Computed values

ordered Ge0.25Si0.75 (P3m1, no. 156), (11-20) facet, H-capped slab of thickness 7.7 Å by HSE06@PBE => theoretical band gap 2.29 eV
body-centered cubic Nb, V(Nb)^0, 32-atom supercell by rSCAN (remark: doubtful) => density of states within about 0.4 eV of the Fermi level 1.222 states/eV per atom
PdZn3 (P-6m2, no. 187), V(Pd)^0, 36-atom supercell by r²SCAN => density of states within about 0.4 eV of the Fermi level 0.346 states/eV per atom
rock-salt AlAs (Fm-3m, no. 225) by PET-OMat-S (machine-learned potential) => bulk modulus 74 GPa; vs observed: AlAs (zincblende, F-43m): bulk modulus 77.9 GPa